First-principles data

1. cubic TaN (Fm-3m), unsupported 1.76-nm-thick nanosheet with (100) faces, made, conduction along [011] at 300 K, 8 atomic planes thick: r²SCAN (remark: not checked against measurements) ballistic conductance per width G/W at -0.2 eV relative to the Fermi level 26.9 G₀/nm, ballistic conductance per width G/W at -0.1 eV relative to the Fermi level 26.9 G₀/nm, ballistic conductance per width G/W at +0.1 eV relative to the Fermi level 27.1 G₀/nm, ballistic conductance per width G/W at +0.2 eV relative to the Fermi level 27.1 G₀/nm